First-principles data

Pd₃TeS₃Se₂ [P3m1]; HSEsol; computed Eg: 0.0 eV
ordered Ba₀.₅Ca₀.₅PAs [P-1]; rev-vdW-DF2 (remark: doubtful: it includes the strain energy of another functional's geometry); E_mix (ref. BaPAs and CaPAs, both P21/m): 46.60 meV atom⁻¹
Sc₃Pt₂In [P4/mmm]; MACE-MPA-0 (machine-learned potential); elastic stiffness c44: 51.42 GPa; isotropic Poisson ratio (VRH): 0.334; isotropic aggregate VP: 4.009 km/s; transverse sound velocity vt of the polycrystalline aggregate: 2.000 km/s; θD from the mean sound velocity: 248.0 K
SrCaNI [P-3m1]; vdW-DF-cx; lowest optical-branch frequency at the BZ center (negative for an imaginary mode): 52.23 cm⁻¹
Ti₃Ir [Immm]; r²SCAN (remark: without LO-TO splitting); maximum zone-center phonon frequency (no LO-TO splitting): 300 cm⁻¹
alpha-TiPt, +1.5% [001] uniaxial strain; r²SCAN (remark: without LO-TO splitting); maximum zone-center phonon frequency (no LO-TO splitting): 258 cm⁻¹
K₂ThSnSe₄ [P2/m]; PBEsol; hole effective mass (harmonic mean over directions): 0.537 m_0; Hill shear modulus: 19.92 GPa; Young's modulus (Voigt–Reuss–Hill average): 50.21 GPa; isotropic Poisson ratio (VRH): 0.260; isotropic aggregate VP: 3.472 km/s; transverse sound velocity vt of the polycrystalline aggregate: 1.978 km/s
caesium nitrate (CsNO₃) [Pmmn]; r²SCAN; d_max from N to its first coordination shell: 1.257 angstrom
ordered AlP₀.₂₅As₀.₅Sb₀.₂₅ [P-4m2]; r²SCAN; E_f: -0.5 eV per atom
ordered NiSn₁.₂₅Ge₀.₇₅ [P-43m], uniaxial [001] strain of +2.4%, laterally clamped; r²SCAN; average nearest-neighbor distance ⟨dNN⟩: 2.619 angstrom; distance from tin to the closest atom in its first coordination shell: 2.588 angstrom; d_max from Sn to its first coordination shell: 2.681 angstrom
Co₂SnGe₂ [P-3m1]; r²SCAN; E_f: 0.1 eV per atom
Ca₂OTe [P4/nmm]; PBEsol (remark: without LO-TO splitting); maximum zone-center phonon frequency (no LO-TO splitting): 419 cm⁻¹